{"compound": "CdInGaO4", "space_group": "No. 8", "system": "H substituting for O (H_O) (next to 2 Cd, 1 Ga and 1 In), 1/16 substitution", "method": "MS-PBEl", "calculated widest gap in the density of states around EF [eV]": 0.924, "calculated gap between the highest occupied and lowest unoccupied levels [eV]": 0.000}
{"compound": "Mo2V2S3Se5", "space_group": "Pm", "system": "Cr substituting for Mo (next to 4 S and 2 Se), 1 in 4", "method": "r²SCAN", "remark": "doubtful: the cells may be in different spin or electronic states, so their differences needn't come from the stated change", "mean density of states in a window of roughly ±0.4 eV centred on EF [states/eV per atom]": 0.365, "M_tot per cell [Bohr magnetons]": 3.3}
{"compound": "LaSbO4", "space_group": "No. 15", "system": "(001) surface plane, film thickness 10.2 Å", "method": "r²SCAN", "E_surf [J m⁻²]": 1.16}
{"compound": "Zr2PtSi2", "space_group": "No. 71", "system": "(100) surface plane, film thickness 5.7 Å", "method": "HSE06", "workfunction [eV]": 4.10}